potassium arsenide (KAs) (P2$_{1}$2$_{1}$2$_{1}$); r2SCAN+rVV10; magnetization M: 0.00 Bohr magnetons per atom
chromium molybdenum chloride (CrMoCl$_{6}$) (R3); DFT (PBE); magnetization M: 0.75 Bohr magnetons per atom
LiFeO2 (Pnnm); DFT (r2SCAN); magnetization M: 0.00 Bohr magnetons per atom
intermetallic Rb$_{2}$BaCdBi$_{2}$ (Pmc2$_{1}$); r2SCAN+rVV10; magnetization M: 0.00 Bohr magnetons per atom
intermetallic NbSn$_{2}$ (P6$_{2}$22); DFT (r2SCAN); magnetization M: 0.00 Bohr magnetons per atom
magnesium platinum bromide (Mg$_{2}$PtBr$_{2}$) (P$\bar{3}$m1); r2SCAN+rVV10; magnetization M: 0.00 Bohr magnetons per atom
Ba2LaCu3O7 (Pmmm); DFT (r2SCAN); magnetization M: 0.00 Bohr magnetons per atom
calcium oxide (CaO$_{2}$) (P2$_{1}$/c); DFT (r2SCAN); magnetization M: 0.00 Bohr magnetons per atom
intermetallic Sc$_{2}$MgHf$_{6}$ (C2/m); DFT (r2SCAN); magnetization M: 0.00 Bohr magnetons per atom
intermetallic WAl$_{2}$ (Cmcm); DFT (PBE); magnetization M: 0.00 Bohr magnetons per atom
chromium oxide (Cr$_{3}$O$_{8}$) (P$\bar{1}$); PBE+U (remark: the magnetic order is undecided); magnetization M: 0.00 Bohr magnetons per atom
PbBi2Se4 (R-3m); rev-vdW-DF2; magnetization M: 0.00 Bohr magnetons per atom